Computed values

formula  space group  system  method  E_strain [meV atom⁻¹]  avg. in-plane stress (+ = tension) [GPa]
ordered Mg0.75Zn0.25O  C2/m, monoclinic  +1.5% biaxial strain in the (100) plane  r2SCAN  5.011  5.771